Calculated properties

At the PBEsol level, PbZr$_{2}$Ca$_{2}$GeO$_{10}$ in P1 shows a Hill shear modulus of 50.13 GPa, a VRH-averaged elastic modulus E of 130.8 GPa, a frequency of the highest optical mode at Γ in the computed cell of 791.5 1/cm, a Poisson's ratio (Hill) of 0.304, a polycrystalline longitudinal elastic wave velocity v$_{l}$ of 5.752 km s⁻¹ and a transverse sound velocity v$_{t}$ of the polycrystalline aggregate of 3.051 km s⁻¹.